Computed values

bare TiN(100), reaction Ru(tmm)(CO)3 → Ru(tmm)(CO)2* + CO* (Ru(tmm)(CO)3 = tricarbonyl(trimethylenemethane)ruthenium) at a full inhibitor layer of diethyl disulfide (bound by Et2S2 → 2 C2H5S*; 2.8 per nm²), 1.78 nm² cell, gas at 10 Pa by transition-state theory on r2SCAN+rVV10 (remark: not checked against measurements; with estimated vibrations) → log10 of the reverse rate constant in s⁻¹ (250 °C) -0.7
bare W(110), reaction [C3H5O]* + MoCl5 → Cl* + [C3H5O]MoCl4 at a full inhibitor layer of acetone (bound by acetone → C3H5O* + ½ H2; 4.7 per nm²), 1.48 nm² cell, gas at 10 Pa by transition-state theory on rev-vdW-DF2//r2SCAN+rVV10 (remark: not checked against measurements; each molecule is taken to wait as the bound ion; from a constrained structure, not a true saddle; the top may be a constrained point on the way into the layer; with estimated vibrations) → log10 of the reverse rate constant in s⁻¹ (400 °C) 3.3, log10 of the reaction probability per collision (400 °C) -4.7
bare Ru(0001) slab, reaction Ir(acac)3 → C15H20IrO6* + H* (by C-H scission; Ir(acac)3 = tris(acetylacetonato)iridium), 10 Pa gas pressure, 1.57 nm² cell by transition-state theory on r2SCAN+rVV10 (remark: this method missed its lab check on sticking probabilities) → log10 of the reverse rate constant in s⁻¹ (250 °C) 4.9, log10 of the reaction probability per collision (250 °C) 0.0